With DFT-r2SCAN, we obtain for TaAl3 in I4/mmm (D0₂₂ structure, uniaxial strain normal to (100), lateral dimensions fixed) (remark: past the first instability in r2SCAN) an in-plane normal stress (along [010], at the highest stress, positive in tension) of 13.0 GPa, an in-plane normal stress (perpendicular to [010] in the plane, at the highest stress, positive in tension) of 5.55 GPa, a shortest Ta-Al distance (among the unstrained crystal's neighbours, at the highest stress) of 2.84 Å, a longest Ta-Al distance (among the unstrained crystal's neighbours, at the highest stress) of 3.21 Å, a shortest Al-Al distance (among the unstrained crystal's neighbours, at the highest stress) of 2.89 Å and a longest Al-Al distance (among the unstrained crystal's neighbours, at the highest stress) of 3.16 Å.